Simulation summary

Q: What does r²SCAN give for hexagonal HfB2 (ε_[0001] = -1.5%, uniaxial)?
A: The DOS near EF (about ±0.2 eV) is 0.090 states/eV per atom, the ΔE vs. the undeformed cell is 3.335 meV/atom and the longitudinal stress in uniaxial tension (+) or compression (−) is -6.440 GPa.

Task: estimate the GGA-PBE result for Hg2B (space group Pnnm) (on the lattice of Ag2B).
Answer: DOS near EF (about ±0.2 eV) 0.329 states/eV per atom

Q: What does WC give for NiCuAl2 (space group P2/m) (+1% biaxial strain in the (001) plane, other dimensions held)?
A: The DOS near EF (about ±0.2 eV) is 0.369 states/eV per atom and the Fermi-surface average of vF is 6.608 10⁵ m/s.

Task: estimate the GGA-PBEsol result for ordered Sn3Sb0.5As1.5 (space group R-3m) (remark: doubtful: the k-mesh, or the interpolation on it, may be too coarse).
Answer: DOS near EF (about ±0.2 eV) 0.277 states/eV per atom

Task: estimate the LDA result for Zn3AuNi3Pt (space group P-4m2) (+1.6% equibiaxial strain in (100), other strain components zero) (remark: doubtful: the average over energy may be far from the value at the Fermi level itself, and can even change the other way).
Answer: DOS near EF (about ±0.2 eV) 0.691 states/eV per atom

Q: What does LAK give for Zn3Nb (space group Pm-3m) (same cell size and shape as MnZn3)?
A: The DOS near EF (about ±0.2 eV) is 0.317 states/eV per atom and the Fermi-surface average of vF is 5.843 10⁵ m/s.

Q: What does optB88-vdW give for Pt2Si3 (space group P63/mmc) (ε_[1-100] = +2%, uniaxial)?
A: The DOS near EF (about ±0.2 eV) is 0.308 states/eV per atom.

Q: What does rev-vdW-DF2 give for WVHf2Si4 (space group Pmmm)?
A: The DOS near EF (about ±0.2 eV) is 0.680 states/eV per atom.

Q: What does r²SCAN give for SnSi2CGe2 (space group P3m1) (at 4 GPa)?
A: The DOS near EF (about ±0.2 eV) is 0.261 states/eV per atom.

Task: estimate the rev-vdW-DF2 result for PtVS4 (space group P2/m).
Answer: DOS near EF (about ±0.2 eV) 0.416 states/eV per atom, spin polarization near the Fermi level 80.08 % and largest local magnetic moment (spin contribution) 1.100 μB

Task: estimate the GGA-PBEsol result for AuCs2SbI6 (space group P4/mmm) (remark: doubtful).
Answer: DOS near EF (about ±0.2 eV) 0.136 states/eV per atom

Task: estimate the GGA-PBE result for ZrWS4 (space group P-6m2) (remark: doubtful).
Answer: DOS near EF (about ±0.2 eV) 0.197 states/eV per atom

Task: estimate the GGA-PBEsol result for Zr2TaC2N (space group P3m1) (same cell size and shape as HfZr2C2N).
Answer: DOS near EF (about ±0.2 eV) 0.311 states/eV per atom, polarization-averaged intraband plasma energy 5.155 eV, bare in-plane plasma frequency ωp,ab 5.386 eV, free-carrier plasma energy in the c direction 4.657 eV, orientation-averaged ρλ product 12.05 10⁻¹⁶ Ω m² and resistivity–mean free path product in the basal plane 11.06 10⁻¹⁶ Ω m²

Q: What does PBE+D3(BJ) give for MoWN2Br2 (space group P-6m2)?
A: The DOS near EF (about ±0.2 eV) is 0.709 states/eV per atom.

Task: estimate the PBE+SOC result for Ag2Cl3 (space group R-3c).
Answer: DOS near EF (about ±0.2 eV) 1.143 states/eV per atom

Q: What does WC give for eta-Sn4Au (space group Ccce) (same cell size and shape as CuSn4)?
A: The DOS near EF (about ±0.2 eV) is 0.438 states/eV per atom.

Task: estimate the r²SCAN result for RuFe7 (space group Im-3m).
Answer: DOS near EF (about ±0.2 eV) 0.813 states/eV per atom, spin polarization near the Fermi level -51.85 % and largest local magnetic moment (spin contribution) 2.826 μB

Task: estimate the SCAN result for BiP3Se2Te4 (space group Imm2).
Answer: DOS near EF (about ±0.2 eV) 0.467 states/eV per atom

Q: What does r²SCAN+D3(BJ)-ATM give for Pt2LaSi2 (space group I4/mmm) (same cell size and shape as LuPt2Si2)?
A: The DOS near EF (about ±0.2 eV) is 0.563 states/eV per atom.

Task: estimate the PW91 result for HgLa2GeO6 (space group P4/mmm).
Answer: DOS near EF (about ±0.2 eV) 0.329 states/eV per atom

Q: What does optB88-vdW give for NiCo3Si4 (space group R3) (under biaxial strain of +1.5% in the (0001) plane)?
A: The DOS near EF (about ±0.2 eV) is 0.388 states/eV per atom.

Q: What does GGA-PBEsol give for FeCl2 (space group R-3m) (under biaxial strain of +0.75% in the (0001) plane)?
A: The DOS near EF (about ±0.2 eV) is 0.786 states/eV per atom, the Fermi-surface average of vF is 1.543 10⁵ m/s, the spin polarization near the Fermi level is -100 % and the largest local magnetic moment (spin contribution) is 3.425 μB.
When unstrained FeCl2 (rhombohedral, R-3m) is measured, the ordered moment is 4.5 μB (for Fe, neutron diffraction).

Task: estimate the GGA-PBEsol result for CoPtNi (space group Imm2) (+2% biaxial strain in the (001) plane).
Answer: DOS near EF (about ±0.2 eV) 1.048 states/eV per atom, Fermi-surface average of vF 3.002 10⁵ m/s, spin polarization near the Fermi level -65.28 % and largest local magnetic moment (spin contribution) 1.898 μB

Task: estimate the GGA-PBE result for Ga3Ge (space group C2/m).
Answer: DOS near EF (about ±0.2 eV) 0.412 states/eV per atom

Q: What does GGA-PBE give for ordered Ta0.5Nb0.5C (space group P-6m2) (same cell size and shape as TaNbN2)?
A: The DOS near EF (about ±0.2 eV) is 0.782 states/eV per atom.

Task: estimate the GGA-PBE result for HfN (space group P63/mmc) (at 5 GPa, starting from the NiAs-type structure).
Answer: DOS near EF (about ±0.2 eV) 0.364 states/eV per atom

Q: What does PBE+D3 give for Bi5Pb (space group P-62m) (at 4.5 GPa) (remark: doubtful)?
A: The DOS near EF (about ±0.2 eV) is 0.523 states/eV per atom.

Q: What does AM05 give for BiAl2Ni4Sb (space group Pm)?
A: The DOS near EF (about ±0.2 eV) is 0.476 states/eV per atom.

Q: What does GGA-PBE give for VPt2Si (space group P21/m)?
A: The DOS near EF (about ±0.2 eV) is 0.724 states/eV per atom.

Q: What does GGA-PBE give for NiPt2CoSi4 (space group Pm)?
A: The DOS near EF (about ±0.2 eV) is 0.287 states/eV per atom.

Q: What does rev-vdW-DF2 give for SnZnSe2 (space group P-6m2) (on the lattice of SnZnS2)?
A: The DOS near EF (about ±0.2 eV) is 0.257 states/eV per atom.

Q: What does PBE+D3(BJ) give for Ca2CdSb (space group Amm2) (on the lattice of Ca2GaSb)?
A: The DOS near EF (about ±0.2 eV) is 0.269 states/eV per atom and the Fermi-surface average of vF is 4.674 10⁵ m/s.